Within r2SCAN+rVV10, the (100) surface of CsNaSb (I4/mmm) (10.9 Å film) is found to have a surface formation energy of 0.39 J/m2.

A sheet of NbS2H (R3m) (1 layer) was studied in rev-vdW-DF2, where its E$_{form}$ equals -0.94 eV atom⁻¹.

Within GGA-PBEsol, Ge-site Mn in GeS$_{2}$ (I-42d, no. 122) (1 of 10 replaced) (remark: doubtful) is found to have a theoretical maximum bandgap in the neighbourhood of the Fermi energy of 0.304 eV. In the lab, undoped GeS2 (phase not stated) shows a band gap of 3.4 eV.

Within HSE, a (010) slab of Ta$_{2}$MoN$_{3}$ (Pmc2$_{1}$, no. 26) (slab thickness = 8.9 Å) (remark: doubtful: it includes the strain energy of another functional's geometry) is found to have a surface formation energy of 3.07 J/m2.

Within HSE, the (100) surface of FePtCu2 (I-4m2) (7.4 Å film) is found to have a work function φ of 4.41 eV.

A neutral native Cs interstitial in CsHgAlF$_{6}$ (P312, no. 149) (27-atom cell, μ$_{i}$ = μ$_{i}$(pure element)) was studied in LDA (remark: doubtful: it includes the strain energy of another functional's geometry), where its ΔE$_{f}$ equals -2.13 eV.

The (110) surface of LaPt (Fm-3m) (12.6 Å film) was studied in r²SCAN, where its theoretical bandgap energy equals 0.00 eV. In experiments on bulk LaPt (Cmcm), the band gap is 0 eV (a metal, no gap).

Within r²SCAN, a neutral Hg vacancy in a sheet of HgI$_{2}$ (24 atoms/cell) is found to have a theoretical maximum bandgap in the neighbourhood of the Fermi energy of 1.762 eV and a theoretical occupied-unoccupied gap of 1.762 eV.

Within r²SCAN, a neutral Cu-on-Pd antisite in PdCu$_{2}$In (P4/mmm, no. 123) (32 atoms/cell) is found to have a mean outward NN displacement Δr around the defect of -0.031 Å and a largest displacement magnitude among host-lattice atoms of 0.046 Å.

Within HSE, the (100) surface of V3Mo4 (I4/mmm) (7.6 Å film) is found to have a theoretical bandgap energy of 0.00 eV.

The (10-10) surface of Ca2Mg3Ir (P63/mmc) (15.3 Å film) was studied in vdW-DF-cx, where its work function φ equals 2.02 eV.

A (100) slab of AuAg$_{4}$In (Cmmm, no. 65) (slab thickness = 4.1 Å) was studied in LDA (remark: doubtful: it includes the strain energy of another functional's geometry), where its surface formation energy equals 1.21 J/m2.

A neutral C vacancy (site 3 of 3) in Nb$_{2}$VWC$_{3}$ (R3m, no. 160) (28 atoms/cell) was studied in r2SCAN+SOC, where its near-Fermi-level density of states (DOS, window half-width ≈ 0.4 eV) equals 0.565 states/eV per atom.

Within HSE, Mg2Al3InTe8 (Pm) is found to have an E$_{form}$ of -0.66 eV atom⁻¹.

Within r²SCAN, a (100) slab of ZrTaAg (P4/nmm, no. 129) (slab thickness = 8.5 Å) is found to have an average nearest-neighbor distance of 2.820 Å, a z$_{max}$ − z$_{min}$ of the slab's atomic positions of 7.028 Å and a closest atom–atom distance of 2.700 Å.

A nanosheet of Ge$_{6}$SnSe$_{8}$ (R-3, no. 148) (N = 2 layers) was studied in HISS, where its CBM effective mass equals 0.43 m0.

Within HSEsol, InAlSe3 (R3m) is found to have a theoretical bandgap energy of 1.47 eV.

Within r2SCAN+rVV10, a neutral S vacancy (site 2 of 2) in Ta$_{6}$CoC$_{3}$S$_{6}$ (C2/m, no. 12) (32-atom cell, μ$_{i}$ = μ$_{i}$(pure element)) (remark: doubtful: it includes the strain energy of another functional's geometry) is found to have a ΔE$_{f}$ of 3.06 eV.

Te-site I in ordered GeS$_{0.5}$Se$_{0.25}$Te$_{0.25}$ (Cc, no. 9) (1 of 4 replaced) was studied in HSE, where its theoretical maximum bandgap in the neighbourhood of the Fermi energy equals 0.951 eV and its theoretical occupied-unoccupied gap equals 0.000 eV.

Within GGA-PBEsol, a (10-10) surface slab of TiTaAl (about 8 Å thick, with gallium in place of the outermost aluminum) is found to have a near-Fermi-level density of states (DOS, window half-width ≈ 0.2 eV) of 0.928 states/eV per atom.

Co6PdPtNi (Cm) was studied in PET-OMat-S (machine-learned potential), where its incompressibility equals 165 GPa.

Within GGA-PBEsol, Fe-site Co in FeSbSe (P2$_{1}$/c, no. 14) (1 of 12 replaced) is found to have a theoretical occupied-unoccupied gap of 0.000 eV.

Within GGA-PBEsol, a neutral At vacancy in a sheet of LaOAt (24-atom cell, μ$_{i}$ = μ$_{i}$(pure element)) is found to have a ΔE$_{f}$ of 3.17 eV.

A (101) slab of Sc$_{4}$ZrNi$_{5}$ (P4/mmm, no. 123) (slab thickness = 9.2 Å) was studied in GGA-PBEsol, where its work function φ equals 3.80 eV.